DFT results

crystal & space group & theory & rigidity modulus [GPa] & elastic modulus (E) [GPa] & Poisson's ratio ν & density [g/cm3] & hydrostatic bulk modulus [GPa] & universal elastic anisotropy (A$_U$) \\
\hline
ordered ZrSe$_{1.5}$S$_{1.5}$ & Pm & r2SCAN+rVV10 & 21.2 & 53.4 & 0.26 & 4.67 & 33.1 & 3.1 \\
AgZn$_4$Ga & C2/m & DFT-r2SCAN & 21.6 & 58.7 & 0.36 & 7.79 & 51.6 & 3.2 \\
Y$_3$ZnGa$_2$ & P4/mmm & DFT-r2SCAN & 41.8 & 105 & 0.25 & 5.76 & 69.7 & 0.79 \\
SrSn2Te3 & Immm & r2SCAN+rVV10 & 21.2 & 54.5 & 0.28 & 5.80 & 42.1 & 5.2 \\
Co$_2$RhIr$_2$ & P-3m1 & DFT-r2SCAN & 159 & 402 & 0.26 & 15.5 & 285 & 0.13 \\
BaIrB & P4/nmm & r2SCAN+rVV10 & 27.4 & 69.8 & 0.27 & 7.60 & 40.1 & 12 \\
Sr$_3$Sc$_2$O$_5$Br$_2$ & I4/mmm & r2SCAN+rVV10 & 43.2 & 106 & 0.23 & 4.71 & 53.1 & 1.4 \\
CaRuZn & Imma & DFT-r2SCAN & 45.6 & 119 & 0.30 & 6.36 & 99.1 & 0.52 \\
Ba12P5N2 & C2/m & r2SCAN+rVV10 & 9.0 & 24.7 & 0.37 & 4.37 & 31.3 & 3.7 \\
Sr$_6$Bi$_2$AsN & P2$_1$/c & r2SCAN+rVV10 & 21.3 & 54.2 & 0.27 & 5.18 & 39.0 & 0.34 \\
MgZr5 & P4/mmm & DFT-r2SCAN & 35.8 & 92.6 & 0.29 & 5.73 & 74.2 & 0.99 \\
Ru$_2$Al$_3$ & I4/mmm & DFT-r2SCAN & 121 & 300 & 0.24 & 6.95 & 195 & 0.06 \\